Calculated properties

NiMn2SnO6 in R3 by DFT (PBE) (remark: not the ground state) -> theoretical density 5.852 g cm⁻³, mean nearest-neighbor separation 1.996 Å, cell length a 5.212 Å, unit cell dimension c 13.87 Å, ⟨d_NN⟩ (Ni site, 6-fold coordination) 2.094 Å
MnAl3 in Pm-3m by DFT-LDA -> magnetic moment per atom 0.45 Bohr magnetons per atom
KSbSe2 in P2/c, +4.5% [001] uniaxial strain, lateral dimensions fixed by DFT (PBE) -> mean nearest-neighbor separation 2.775 Å, minimum first-shell coordination distance d_min of Sb 2.610 Å, first-shell Sb bond distance (max.) 2.998 Å
SnGe9 in R3m by GFN1-xTB (tight binding) -> K_0 67 GPa